{"compound": "Hf3In2 intermetallic", "space_group": "R-3m", "method": "SCAN+rVV10", "calculated band gap [eV]": 0.0}
{"compound": "MgMnRh2 intermetallic", "space_group": "R-3m", "method": "HSE", "volume [Å³ per atom]": 14}
{"compound": "CdMnSSe", "space_group": "Pmm2", "method": "GGA-PBEsol", "shear modulus (Hill average) [GPa]": 14.75, "Young's modulus (Hill average) [GPa]": 40.66, "largest spin moment on one atom [μB]": 4.296, "Poisson's ratio (Hill average)": 0.378, "longitudinal speed of sound in a polycrystal [km/s]": 3.997, "transverse speed of sound in a polycrystal [km/s]": 1.770}
{"compound": "CrRh3 intermetallic", "space_group": "Pm-3m", "system": "+1.2% uniaxial strain along [111]", "method": "GGA-PBEsol", "net moment [μB per atom]": 0.3}